Calculations on an In atom (with a share of the trapped electrons; neighbours O at 2.08, 2.21 and 2.25 Å; nearest metal Zn at 2.66 Å; 2.96 Å from the defect) at interstitial H (charge -1; as a hydroxyl; nearest metals Ga at 2.5 Å, In at 2.6 Å, In at 2.9 Å, Ga at 2.9 Å and In at 3.0 Å) in amorphous InGaZnO4 of low density (5.24 g/cm³) with DFT (r2SCAN) (remark: a learned potential made the glass; metals trap two of the electrons, and in HSE06 such forms are almost never as stable as charge +1; includes a lasting rearrangement of the glass) yield a change in s-orbital occupation in the atomic sphere relative to the same atom in the defect-free structure of 0.16.